formula	space group	case	theory	result
Au2 Co2 Cu1 Hf3	Ama2	-	DFT-HSE06	computed band gap Eg 0.00 eV
Bi1 Ge1 Sc1 Te4	R3m	sheet, 1 layer thick	EV93	computed band gap Eg 1.01 eV
Cd3 Mg1 Te4	Pmm2	substitutional Hg impurity at the Cd site (site 1 of 2), on 1 of 12 sublattice sites	MACE-MPA-0+D3(BJ) (machine-learned potential)	substitution energy E_sub 0.53 eV
Al3 Cu2 La3	P2_1/m	substitutional Zn impurity at the Al site (9-fold site), on 1 of 12 sublattice sites	DFT-HSE06	average DOS within approximately ±0.4 eV of the Fermi level 0.595 states/eV per atom